DFT results

According to r²SCAN+rVV10, TeSe2(310) surface [C2] has a surface energy γ of 0.26 J m⁻².

At the DFT (r2SCAN) level, intermetallic AuAl [Cmcm] shows a density ρ of 11.05 g cm⁻³, a crystal binding energy relative to isolated atoms of 3.87 eV atom⁻¹ and a density of states at the Fermi energy of 0.244 per eV per atom. As measured, AuAl (monoclinic B31, P21/m) has a density of 10.7 g/cm³.

At the DFT (r2SCAN) level, hafnium zinc silicide (HfZnSi2) [P4/nmm] shows a net magnetization of 0.00 μB per atom.

According to r²SCAN+U, Mg3GeO5 [R-3m] (no spin) has a formation energy of -2.74 eV atom⁻¹.